DFT results

According to M06-SX, K2NiF4-type calcium orthosilicate in I4/mmm, no. 139 has a computed direct gap E_g,dir of 7.323 eV.

According to r2SCAN meta-GGA, platinum digermanide in Pnnm, no. 58 has a resistivity ρ at 300 K of 28 μΩ-cm. Experimentally, PtGe2 (Pnnm) has a resistivity of 28.2 μΩ cm.

At the r2SCAN meta-GGA level, Si2CGe in Fmm2 shows a unit cell dimension a of 3.493 angstrom, a lattice constant b of 8.848 angstrom, a c-axis length of 8.467 angstrom, a mass density of 3.574 g/cm³, a mean NN distance of 1.958 angstrom and a d_min(Si–first shell) of 1.925 angstrom.

At the r2SCAN meta-GGA level, AgGa2AsSe2 in I-4m2, no. 119 shows an electron effective mass m* of 0.06 m0.